Calculated properties

formula & symmetry & method & calculated direct band gap [eV] \\
\hline
Hg$_{4}$MgS$_{4}$Se & R3m, rhombohedral & HSE06 & 0.763 \\
MgIn2Te4 & P-42m & GGA-PBEsol & 0.811 \\